According to PBEsol on HSE06 geometries, a C dangling bond (backed by three C, a C on a Si site of the top layer) with added F (charge 0; 0.2 Å into the 4H-SiC from the interface at the Si face (0001) of 4H-SiC; nearest its centre are C at 0.7 Å, F at 0.7 Å and C at 1.9 Å) in a stack of SiO<sub>2</sub> on the polar planes of SiC (4H polytype, model 4) (remark: atoms' shifts narrowly missed their lab check; one small model of the interface) has a defect-induced C 1s BE shift in the initial-state approximation (one atom, 0.7 Å from the defect center) of 2.05 eV, a defect-induced C 1s core-level binding energy shift (initial-state approximation, mean of 3 atoms at 1.9 Å from the defect centre) of 0.04 eV, a defect-induced Si 2p BE shift in the initial-state approximation (one atom, 3.0 Å from the defect center) of 0.03 eV, a defect-induced Si 2p core-level binding energy shift (initial-state approximation, mean of 5 atoms at 3.1 Å from the defect centre) of 0.04 eV, a defect-induced O 1s core-level binding energy shift (initial-state approximation, mean of 3 atoms at 3.2 Å from the defect centre) of -0.04 eV and a defect-induced Si 2p core-level binding energy shift (initial-state approximation, mean of 3 atoms at 3.5 Å from the defect centre) of 0.07 eV.